Calculated properties

[SCAN] Cd2SSe (space group R-3m) (remark: doubtful: the gap is so narrow that the bands may be crossed or inverted): calculated E_g (direct) = 0.222 eV
[MACE-MPA-0 (machine-learned potential)] FeScO3 (space group #155) (remark: not the ground state; without LO-TO splitting): maximum zone-center phonon frequency (no LO-TO splitting) = 596 1/cm
[r²SCAN+D3(BJ)] GaBNAs (space group #187), on the lattice of GaBNP: calculated E_g (direct) = 0.798 eV
[rVV10] Au4In7Sb (space group #38), at 3 GPa: calculated bandgap = 0.00 eV
[DFT-PBE] inverse spinel magnesium gallate (space group #74): mass per unit volume = 5.134 g/cc, mean nearest-neighbour distance = 1.935 Å, a = 5.897 Å, lattice constant b = 5.984 Å, c-axis length = 8.350 Å, shortest interatomic distance involving Ga = 1.882 Å; vs expt.: MgGa2O4 (inverse spinel, Fd-3m): density 5.33 g/cm³
[DFT-PBE] PdPtNi2O4 (space group #12), -1.2% biaxial strain in the (100) plane: density of states within about 0.2 eV of the Fermi energy = 0.658 states/eV per atom
[DFT-PBE] Sr2TiPbO6 (space group #123) (remark: without LO-TO splitting): maximum zone-center phonon frequency (no LO-TO splitting) = 727 1/cm
[DFT-PBEsol] Pb2TiHfO6 (space group #107): mass per unit volume = 9.342 g/cc, mean nearest-neighbour distance = 2.059 Å, a = 5.656 Å, c-axis length = 8.186 Å, average of the 6 shortest interatomic distances from the Hf site = 2.076 Å